First-principles data

## LuBeF₅ (Pnma, No. 62)
r2SCAN results
ΔEf: -3.98 eV per atom

## AgBiTi2O6 (I4mm)
r2SCAN results
ΔEf: -2.31 eV per atom

## K₅V₃F₂₀ (C2/m, No. 12)
r2SCAN+rVV10 results
ΔEf: -3.07 eV per atom

## BaMgPF (P4/nmm)
r2SCAN results
ΔEf: -2.31 eV per atom

## Mg₄ZnTe₅ (R3m, No. 160)
r2SCAN results
ΔEf: -0.95 eV per atom

## CsAgHg₃O₄ (P4̄2₁m, No. 113)
r2SCAN results
ΔEf: -0.52 eV per atom

## MgZr₂Re (Fm3̄m, No. 225)
PBE results
ΔEf: -0.10 eV per atom

## SeBr₄ (I4̄2m, No. 121)
r2SCAN+D4 results
ΔEf: -0.04 eV per atom
measured: SeBr4 (phase not stated): formation enthalpy = -70 kJ/mol (298.15 K)

## MgAl (P4/nmm)
PBEsol results
ΔEf: 0.03 eV per atom

## CsBaAs (P6₃/mmc, No. 194)
r2SCAN+rVV10 results
ΔEf: -0.98 eV per atom

## O3-NaCoO₂ (R3̄m, No. 166)
r2SCAN results
ΔEf: -1.58 eV per atom

## MnH3AsO6 (P63)
r2SCAN results
ΔEf: -1.35 eV per atom

## GeICl (P63mc)
r2SCAN+rVV10 results
ΔEf: -0.58 eV per atom

## BaSr₃Pt₂ (R3m, No. 160)
PBEsol results
ΔEf: -0.57 eV per atom

## LuMgCd₂ (Fm3̄m, No. 225)
r2SCAN results
ΔEf: -0.28 eV per atom

## Ga4GeS4 (Pa-3)
r2SCAN+rVV10 results
ΔEf: -0.69 eV per atom

## Na₂PdCl₄ (I4/m, No. 87), no spin
r2SCAN results
ΔEf: -1.45 eV per atom

## Li₅Al₆F₄ (P3̄m1, No. 164)
r2SCAN+rVV10 results
ΔEf: -1.69 eV per atom

## K2CdI2F2 (I4/mmm)
optB86b-vdW results
ΔEf: -1.90 eV per atom

## PbS2 (I4/mcm)
r2SCAN results
ΔEf: -0.40 eV per atom

## MoSi2P2Te2 (P-6m2)
r2SCAN+rVV10 results
ΔEf: -0.23 eV per atom

## NaAlSiS₄ (I4̄, No. 82)
r2SCAN results
ΔEf: -1.14 eV per atom

## K₃LiI₄ (R3m, No. 160)
r2SCAN+rVV10 results
ΔEf: -1.58 eV per atom

## Mn2O3 (R-3)
HSE06 results
ΔEf: -1.83 eV per atom
measured: Mn2O3 (phase not stated): formation enthalpy = -959 kJ/mol (298 K)

## Tl₂Mo₂O₇ (P1̄, No. 2)
r2SCAN+rVV10 results
ΔEf: -1.83 eV per atom

## LaY₂IrI₃ (P2₁/m, No. 11)
r2SCAN+rVV10 results
ΔEf: -1.35 eV per atom

## ScMnNi₂ (Fm3̄m, No. 225)
r2SCAN results
ΔEf: -0.36 eV per atom

## B2 LuMg (Pm-3m)
r2SCAN results
ΔEf: -0.05 eV per atom

## In₃AsSe₃ (R3m, No. 160)
HSE06+D3 results
ΔEf: -0.49 eV per atom

## Hg₂HfCl₆ (P1̄, No. 2)
HSE06+D3 results
ΔEf: -1.43 eV per atom

## PtZn6Ge (Fm-3m)
PBEsol results
ΔEf: -0.12 eV per atom

## SrBe₂ (P6/mmm, No. 191)
PBE results
ΔEf: 0.50 eV per atom